Relaxed structures from a DFT study of interstitial Ni at the As core of the Frank partial of vacancy type in GaAs (F-43m)

They can include metastable forms and reference structures, such as a clean host or a free molecule. Learned potentials proposed many of the starting structures, and made any amorphous part.

The defect in the dipole's cell (As308Ga308Ni), relaxed in r2SCAN:
617
Lattice="21.3215 -21.2769 -1.8854 20.0624 21.2769 1.9412 0 0 16.0337" pbc="T T T"
Ga 10.266 -3.69 -0.068
Ga 26.344 -11.068 0.036
As 26.32 -8.603 0.045
Ga 28.558 -7.61 0.027
Ga 14.82 -7.406 0.047
Ga 7.858 -6.67 0.042
As 21.718 -5.319 0.048
As 28.518 -5.201 0.036
As 14.848 -4.972 0.037
Ga 24.02 -4.556 0.047
Ga 17.196 -4.348 0.044
As 7.897 -4.205 0.03
Ga 3.35 -2.991 0.032
As 24.102 -2.12 0.036
As 17.248 -1.927 0.049
Ga 29.534 -1.69 0.042
Ga 19.562 -1.181 0.044
Ga 26.362 -1.228 0.027
Ga 12.68 -0.849 0.019
As 3.488 -0.513 0.047
As 19.11 -18.344 0.092
Ga 21.498 -17.584 0.093
As 21.604 -15.123 0.074
Ga 23.97 -14.351 0.063
Ga 16.954 -14.108 0.078
As 24.01 -11.887 0.056
As 17.016 -11.645 0.068
Ga 19.366 -10.959 0.067
Ga 12.436 -10.421 0.075
As 19.394 -8.508 0.058
As 12.452 -7.968 0.079
Ga 21.719 -7.767 0.057
As 33.078 -7.423 0.083
Ga 35.282 -6.241 0.085
Ga 30.555 -3.865 0.058
As 35.285 -3.718 0.072
Ga 37.644 -2.845 0.068
As 37.713 -0.35 0.053
As 12.754 1.448 0.774
As 11.551 4.749 1.62
Ga 13.952 5.269 1.947
As 25.164 -5.33 2.05
As 11.326 -4.504 2.044
Ga 27.418 -4.388 2.043
As 4.503 -3.859 2.035
As 20.688 -2.026 2.043
As 27.723 -1.954 2.041
Ga 22.996 -1.26 2.044
Ga 16.081 -1.088 2.027
As 34.067 -0.294 2.048
Ga 4.809 0.295 2.015
Ga 31.872 0.996 2.033
As 22.979 1.169 2.032
As 16.248 1.309 2.023
Ga 25.288 1.946 2.031
Ga 18.514 2.097 2.019
As 4.962 2.795 1.989
As 32.155 3.477 2.022
Ga 7.366 3.572 2.02
Ga 34.541 4.03 2.025
As 25.288 4.353 2.02
As 18.491 4.527 1.995
Ga 27.636 4.919 2.018
Ga 20.79 5.297 2.004
As 7.366 6.147 1.999
As 34.657 6.515 2.013
As 27.718 7.351 2.006
As 14.036 7.677 1.991
As 20.823 7.735 1.994
Ga 30.099 7.852 2.009
Ga 23.142 8.467 1.998
Ga 16.291 8.592 2.002
As 9.575 10.024 1.982
As 30.127 10.307 1.998
As 23.182 10.908 1.989
As 16.317 11.036 1.991
Ga 11.716 11.365 1.992
Ga 25.522 11.582 1.991
Ga 18.619 11.863 1.99
As 25.556 14.027 1.978
As 18.64 14.319 1.973
Ga 20.978 15.091 1.975
As 21.042 17.549 1.963
As 22.683 -18.413 2.1
Ga 17.942 -17.492 2.095
As 25.119 -15.154 2.087
As 18.075 -15.015 2.081
Ga 20.44 -14.283 2.08
Ga 27.459 -14.3 2.09
As 20.505 -11.821 2.07
As 27.499 -11.791 2.074
As 13.558 -11.346 2.069
Ga 22.849 -11.059 2.066
Ga 15.913 -10.729 2.071
Ga 29.689 -10.567 2.076
As 22.864 -8.599 2.06
As 15.935 -8.278 2.063
As 29.764 -8.112 2.067
Ga 25.177 -7.785 2.054
As 8.961 -7.588 2.051
Ga 18.284 -7.635 2.063
Ga 11.311 -6.987 2.053
Ga 31.897 -6.745 2.08
As 18.303 -5.196 2.054
Ga 20.619 -4.466 2.053
Ga 13.736 -4.153 2.058
As 31.888 -4.239 2.067
Ga 6.889 -3.197 2.052
Ga 34.058 -2.916 2.066
As 13.712 -1.76 2.061
As 7.163 -0.69 2.064
Ga 38.953 0.455 2.055
Ga 9.463 7.555 2.087
As 12.589 1.699 3.27
Ga 14.948 2.113 3.901
As 19.968 20.869 3.949
As 12.457 -7.952 4.034
Ga 3.354 -2.966 4.027
As 17.239 -1.907 4.027
Ga 29.533 -1.689 4.026
Ga 19.554 -1.171 4.031
Ga 12.706 -0.632 4.034
As 3.5 -0.481 3.998
Ga 1.162 0.392 3.994
As 30.533 0.504 4.042
Ga 35.362 0.522 4.042
As 26.391 1.145 4.046
Ga 21.846 2.013 4.032
As 8.591 2.827 4.019
As 35.62 3.051 4.034
Ga 3.753 3.647 3.989
As 28.728 4.114 4.042
Ga 10.759 4.38 4.019
As 21.887 4.447 4.017
As 15.084 4.519 3.967
Ga 31.118 4.475 4.039
Ga 24.199 5.185 4.035
Ga 17.358 5.351 3.989
As 31.212 6.931 4.018
Ga 33.579 7.472 4.021
As 24.257 7.613 4.004
As 17.424 7.783 3.999
Ga 12.806 8.228 4.012
Ga 26.6 8.263 3.989
Ga 19.723 8.58 4.005
As 12.884 10.69 3.998
As 26.641 10.695 3.988
As 19.755 11.028 3.993
Ga 29.017 11.231 3.999
Ga 15.119 11.768 3.991
Ga 22.079 11.786 3.993
As 22.122 14.241 3.981
As 15.147 14.252 3.973
Ga 24.475 14.948 3.986
Ga 17.466 15.126 3.973
As 17.503 17.597 3.96
Ga 19.872 18.392 3.962
As 19.11 -18.345 4.103
Ga 21.497 -17.587 4.106
As 21.586 -15.125 4.094
Ga 23.94 -14.35 4.097
Ga 16.959 -14.113 4.085
As 23.986 -11.885 4.085
As 17.023 -11.649 4.074
Ga 19.374 -10.962 4.078
Ga 26.303 -11.048 4.087
Ga 12.443 -10.407 4.056
As 26.302 -8.587 4.075
As 19.401 -8.51 4.067
Ga 21.728 -7.771 4.069
Ga 28.526 -7.57 4.078
Ga 14.824 -7.394 4.075
As 33.075 -7.422 4.086
Ga 7.869 -6.654 4.058
Ga 35.279 -6.243 4.084
As 21.725 -5.323 4.059
As 28.501 -5.173 4.065
As 14.849 -4.959 4.077
Ga 24.03 -4.564 4.061
Ga 17.195 -4.329 4.053
As 7.917 -4.181 4.061
Ga 30.553 -3.863 4.07
As 35.282 -3.72 4.068
Ga 10.278 -3.625 4.139
Ga 37.64 -2.845 4.074
As 24.104 -2.126 4.053
Ga 26.366 -1.237 4.056
As 37.711 -0.35 4.057
Ga 8.335 0.223 4.123
As 19.543 1.262 4.055
As 10.672 6.924 4.074
As 10.379 -1.192 4.77
Ga 28.606 1.825 4.8
As 11.411 -4.663 6.048
Ga 13.739 -3.993 6.05
As 4.484 -3.848 6.033
Ga 6.85 -3.144 6.037
As 20.657 -2.03 6.047
As 13.842 -1.537 6.038
Ga 22.97 -1.268 6.05
Ga 16.191 -1.019 6.04
As 6.951 -0.595 6.024
Ga 4.677 0.348 6.017
Ga 31.931 0.875 6.044
As 22.932 1.161 6.035
As 16.013 1.386 6.028
Ga 25.211 1.908 6.036
Ga 18.353 2.118 6.029
As 4.941 2.833 5.999
As 32.154 3.413 6.031
As 11.982 3.555 6.006
Ga 7.347 3.665 6.002
Ga 34.529 4.021 6.037
As 25.322 4.337 6.024
As 18.461 4.543 6.016
Ga 13.875 5.093 6.009
Ga 27.656 5.055 6.023
Ga 20.772 5.289 6.018
As 7.327 6.221 5.989
As 34.659 6.506 6.028
As 13.998 7.534 5.998
As 27.704 7.45 6.013
Ga 9.442 7.615 5.993
As 20.841 7.731 6.007
Ga 30.103 7.872 6.016
Ga 16.247 8.525 6.001
Ga 23.156 8.473 6.009
As 9.528 10.078 5.979
As 30.137 10.323 6.006
As 23.193 10.914 5.997
As 16.291 10.987 5.989
Ga 11.683 11.369 5.983
Ga 25.538 11.573 6
Ga 18.597 11.845 5.99
As 25.571 14.027 5.991
As 18.632 14.307 5.978
Ga 20.974 15.091 5.979
As 21.045 17.553 5.966
As 22.684 -18.412 6.117
Ga 17.942 -17.49 6.105
As 25.119 -15.154 6.111
As 18.075 -15.013 6.097
Ga 20.44 -14.283 6.104
Ga 27.458 -14.299 6.112
As 20.507 -11.821 6.09
As 27.499 -11.79 6.104
As 13.548 -11.326 6.073
Ga 22.85 -11.058 6.099
Ga 15.913 -10.745 6.076
Ga 29.689 -10.566 6.108
As 22.865 -8.598 6.082
As 15.94 -8.302 6.065
As 29.764 -8.111 6.092
Ga 25.179 -7.785 6.092
As 8.982 -7.59 6.055
Ga 18.283 -7.637 6.067
Ga 11.364 -7.096 6.059
Ga 31.895 -6.739 6.086
As 25.166 -5.33 6.074
As 18.299 -5.199 6.056
Ga 20.613 -4.468 6.058
Ga 27.421 -4.389 6.085
As 31.887 -4.231 6.077
Ga 34.073 -2.931 6.072
As 27.742 -1.956 6.066
As 34.128 -0.324 6.056
Ga 38.961 0.453 6.062
As 10.378 -1.191 7.301
Ga 28.606 1.826 7.273
Ga 10.276 -3.622 7.949
Ga 8.332 0.224 7.924
As 10.672 6.923 7.915
Ga 7.868 -6.652 8.046
As 14.847 -4.961 8.027
As 7.916 -4.18 8.02
Ga 3.358 -2.965 8.037
Ga 26.361 -1.227 8.049
Ga 12.708 -0.638 8.04
As 3.502 -0.48 8.04
Ga 1.165 0.393 8.03
As 30.53 0.505 8.042
As 26.39 1.153 8.031
As 19.543 1.262 8.008
Ga 21.845 2.013 8.034
As 8.59 2.828 7.991
As 35.622 3.048 8.042
Ga 3.753 3.647 8.005
As 28.728 4.121 8.009
Ga 10.757 4.38 7.989
As 21.887 4.448 8.024
Ga 31.12 4.476 8.018
Ga 24.199 5.185 8.009
Ga 17.358 5.35 8.04
As 31.212 6.932 8.018
Ga 33.575 7.486 8.024
As 24.257 7.614 8.018
As 17.424 7.782 8.006
Ga 12.806 8.228 7.981
Ga 26.602 8.261 8.035
Ga 19.723 8.581 8.004
As 12.886 10.691 7.97
As 26.642 10.694 8.014
As 19.756 11.029 7.991
Ga 29.016 11.231 8.009
Ga 15.119 11.772 7.981
Ga 22.08 11.788 7.996
As 22.121 14.244 7.984
As 15.148 14.258 7.974
Ga 24.471 14.956 7.985
Ga 17.468 15.131 7.977
As 17.508 17.603 7.965
Ga 19.88 18.4 7.968
As 19.994 20.877 7.955
As 19.111 -18.342 8.113
Ga 21.499 -17.584 8.119
As 21.605 -15.122 8.114
Ga 23.97 -14.351 8.13
Ga 16.955 -14.11 8.098
As 24.011 -11.887 8.114
As 17.018 -11.647 8.086
Ga 26.345 -11.068 8.138
Ga 19.367 -10.959 8.088
Ga 12.437 -10.415 8.086
As 26.32 -8.602 8.105
As 19.395 -8.508 8.075
As 12.453 -7.958 8.087
Ga 21.72 -7.766 8.08
Ga 28.558 -7.608 8.13
Ga 14.821 -7.397 8.051
As 33.078 -7.422 8.084
Ga 35.282 -6.24 8.09
As 21.719 -5.319 8.065
As 28.518 -5.2 8.098
Ga 24.02 -4.555 8.072
Ga 17.193 -4.331 8.054
Ga 30.555 -3.864 8.089
As 35.285 -3.717 8.082
Ga 37.643 -2.844 8.081
As 24.1 -2.119 8.055
As 17.238 -1.908 8.057
Ga 29.534 -1.689 8.064
Ga 19.552 -1.171 8.058
As 37.712 -0.349 8.069
Ga 35.362 0.52 8.067
As 15.083 4.517 8.055
Ga 14.951 2.111 8.152
As 12.595 1.693 8.789
Ga 9.462 7.556 9.898
As 11.326 -4.504 10.048
Ga 13.737 -4.155 10.043
As 4.502 -3.859 10.037
Ga 6.888 -3.198 10.024
As 13.714 -1.762 10.019
As 7.163 -0.692 9.988
Ga 4.809 0.294 10.022
As 22.978 1.173 10.04
As 16.251 1.309 10.034
Ga 25.286 1.95 10.043
Ga 18.516 2.098 10.041
As 4.961 2.795 10.011
As 32.155 3.476 10.038
Ga 7.364 3.572 9.985
Ga 34.542 4.03 10.042
As 25.288 4.356 10.029
As 18.492 4.529 10.038
Ga 27.637 4.92 10.032
Ga 20.792 5.3 10.032
As 7.365 6.148 9.979
As 34.658 6.513 10.03
As 27.72 7.352 10.023
As 14.034 7.677 10.007
As 20.826 7.738 10.019
Ga 30.101 7.852 10.024
Ga 23.145 8.472 10.019
Ga 16.29 8.593 9.998
As 9.575 10.025 9.975
As 30.13 10.307 10.013
As 23.187 10.915 10.004
As 16.319 11.037 9.984
Ga 11.716 11.366 9.971
Ga 25.528 11.591 10.005
Ga 18.622 11.866 9.99
As 25.567 14.039 9.99
As 18.645 14.324 9.982
Ga 20.984 15.1 9.986
As 21.05 17.56 9.975
As 22.692 -18.418 10.121
Ga 17.941 -17.493 10.115
As 25.185 -15.175 10.132
As 18.072 -15.016 10.104
Ga 27.57 -14.363 10.133
Ga 20.436 -14.285 10.11
As 20.5 -11.821 10.096
As 27.584 -11.846 10.141
As 13.555 -11.347 10.08
Ga 22.84 -11.056 10.103
Ga 15.909 -10.728 10.083
As 22.858 -8.596 10.087
As 15.932 -8.278 10.069
As 29.815 -8.218 10.126
Ga 25.171 -7.778 10.095
As 8.961 -7.587 10.057
Ga 18.279 -7.633 10.074
Ga 11.311 -6.987 10.061
Ga 31.902 -6.766 10.098
As 25.16 -5.324 10.079
As 18.299 -5.195 10.059
Ga 20.613 -4.462 10.065
Ga 27.413 -4.376 10.085
As 31.895 -4.253 10.084
Ga 34.061 -2.92 10.08
As 20.684 -2.024 10.052
As 27.72 -1.946 10.07
Ga 22.991 -1.255 10.057
Ga 16.082 -1.088 10.054
As 34.068 -0.296 10.064
Ga 38.956 0.457 10.069
Ga 31.873 0.996 10.05
Ga 13.952 5.269 10.071
Ga 29.85 -10.719 10.197
As 11.55 4.748 10.387
As 12.756 1.447 11.281
As 10.826 6.832 11.772
As 12.454 -7.961 12.043
Ga 3.348 -2.992 12.033
As 17.249 -1.925 12.037
Ga 29.537 -1.694 12.042
Ga 19.562 -1.18 12.047
As 3.487 -0.514 11.992
Ga 1.162 0.387 12.008
Ga 21.859 2.011 12.047
Ga 15.04 2.122 11.955
As 8.518 2.514 11.985
Ga 10.986 2.986 11.963
Ga 3.769 3.623 12.016
As 21.905 4.445 12.032
Ga 24.212 5.186 12.05
Ga 17.378 5.353 12.046
As 31.211 6.931 12.035
Ga 33.577 7.472 12.035
As 24.259 7.615 12.022
As 17.395 7.788 12.022
Ga 26.602 8.264 12.006
Ga 12.826 8.377 11.986
Ga 19.707 8.579 12.024
As 26.641 10.696 12.003
As 12.931 10.808 11.987
As 19.745 11.028 12.004
Ga 29.017 11.232 12.011
Ga 15.16 11.822 11.979
Ga 22.073 11.784 12.006
As 22.12 14.24 11.993
As 15.168 14.291 11.981
Ga 24.473 14.947 11.996
Ga 17.484 15.145 11.984
As 17.512 17.611 11.973
Ga 19.879 18.399 11.974
As 19.972 20.874 11.961
As 19.113 -18.344 12.121
Ga 21.502 -17.591 12.124
As 21.605 -15.128 12.112
Ga 23.971 -14.359 12.114
Ga 16.95 -14.112 12.102
As 24.005 -11.892 12.102
As 17.012 -11.647 12.09
Ga 26.336 -11.073 12.104
Ga 19.361 -10.959 12.094
Ga 12.44 -10.412 12.069
As 26.317 -8.605 12.092
As 19.39 -8.508 12.081
Ga 21.714 -7.764 12.085
Ga 28.552 -7.602 12.095
Ga 14.822 -7.403 12.081
As 33.113 -7.372 12.102
Ga 7.858 -6.673 12.063
Ga 35.309 -6.212 12.1
As 21.714 -5.318 12.073
As 28.516 -5.197 12.082
As 14.849 -4.971 12.069
Ga 24.016 -4.553 12.077
Ga 17.196 -4.346 12.065
As 7.898 -4.207 12.051
Ga 30.559 -3.871 12.087
As 35.296 -3.701 12.085
Ga 37.652 -2.834 12.09
As 24.098 -2.117 12.067
Ga 26.358 -1.227 12.072
Ga 12.681 -0.848 12.055
As 37.716 -0.343 12.074
Ga 8.22 0.029 12.116
As 30.534 0.5 12.059
Ga 35.362 0.52 12.06
As 26.389 1.153 12.06
As 19.56 1.252 12.065
As 35.619 3.049 12.052
As 28.729 4.113 12.056
As 15.094 4.515 12.059
Ga 31.118 4.475 12.054
Ga 10.268 -3.694 12.157
As 10.339 -1.276 12.79
Ga 28.608 1.823 12.815
Ga 29.848 -10.721 14.02
As 6.884 -0.739 14.042
Ga 4.629 0.255 14.035
As 16.064 1.336 14.045
Ga 18.398 2.1 14.047
As 4.93 2.716 14.017
Ga 7.348 3.398 14.02
As 32.151 3.413 14.048
As 11.508 4.098 14.025
As 25.329 4.339 14.041
As 18.507 4.527 14.033
Ga 13.811 5.138 14.027
Ga 27.662 5.054 14.039
Ga 20.807 5.288 14.035
As 7.421 5.886 14.007
Ga 9.902 6.014 14.015
As 34.653 6.507 14.044
As 27.704 7.45 14.029
As 13.932 7.574 14.015
As 20.832 7.729 14.023
Ga 30.102 7.872 14.032
Ni 11.291 7.958 14.01
Ga 23.15 8.47 14.025
Ga 16.226 8.576 14.017
As 9.887 9.814 13.997
As 30.133 10.323 14.021
As 23.183 10.909 14.012
As 16.284 11.027 14.005
Ga 11.724 11.447 13.999
Ga 25.528 11.565 14.014
Ga 18.601 11.849 14.006
As 25.559 14.015 14.004
As 18.632 14.311 13.993
Ga 20.972 15.085 13.994
As 21.04 17.546 13.98
As 22.692 -18.42 14.131
Ga 17.94 -17.49 14.121
As 25.185 -15.176 14.1
As 18.071 -15.012 14.108
Ga 27.571 -14.365 14.104
Ga 20.436 -14.283 14.108
As 20.499 -11.82 14.097
As 27.582 -11.847 14.071
As 13.543 -11.326 14.09
Ga 22.84 -11.055 14.096
Ga 15.906 -10.743 14.094
As 22.858 -8.595 14.088
As 15.932 -8.299 14.083
As 29.815 -8.219 14.067
Ga 25.171 -7.778 14.084
As 8.97 -7.597 14.073
Ga 18.277 -7.641 14.085
Ga 11.36 -7.134 14.076
Ga 31.9 -6.762 14.102
As 25.162 -5.323 14.078
As 18.296 -5.206 14.074
As 11.412 -4.712 14.065
Ga 20.609 -4.471 14.076
Ga 27.416 -4.378 14.077
As 31.894 -4.246 14.094
Ga 13.749 -4.069 14.068
As 4.451 -3.892 14.051
Ga 6.818 -3.245 14.054
Ga 34.075 -2.935 14.093
As 20.66 -2.035 14.065
As 27.74 -1.948 14.069
As 13.861 -1.627 14.056
Ga 22.971 -1.267 14.067
Ga 16.209 -1.07 14.058
As 34.128 -0.326 14.074
Ga 38.965 0.454 14.081
Ga 31.932 0.875 14.06
As 22.938 1.16 14.053
Ga 25.216 1.911 14.053
Ga 34.526 4.021 14.053
As 10.337 -1.274 15.316
Ga 28.607 1.826 15.288
Ga 8.217 0.031 15.967
As 26.391 1.152 16.049
As 19.559 1.251 16.034
Ga 3.769 3.622 16.012
As 28.728 4.12 16.027
As 21.904 4.443 16.043
As 15.093 4.512 15.998
Ga 31.119 4.476 16.036
Ga 24.211 5.183 16.029
Ga 17.376 5.35 16.016
As 31.209 6.932 16.036
Ga 33.572 7.486 16.041
As 24.256 7.611 16.032
As 17.393 7.784 16.016
Ga 12.831 8.378 16.041
Ga 19.703 8.574 16.017
As 26.635 10.689 16.03
As 12.933 10.808 16.013
As 19.739 11.021 16.013
Ga 29.008 11.227 16.026
Ga 15.161 11.826 16.026
Ga 22.065 11.772 16.015
As 22.102 14.225 16.003
As 15.168 14.295 15.999
Ga 24.45 14.923 16.003
Ga 17.485 15.148 15.999
As 17.516 17.614 15.984
Ga 19.887 18.4 15.986
As 19.998 20.875 15.971
Ga 1.161 0.384 16.052
As 30.53 0.505 16.058
Ga 35.362 0.52 16.084
Ga 21.859 2.009 16.055
Ga 15.037 2.12 16.132
As 8.518 2.515 16.06
Ga 10.988 2.981 16.089
As 35.62 3.048 16.058
Ga 26.6 8.258 16.051
As 10.833 6.834 16.253
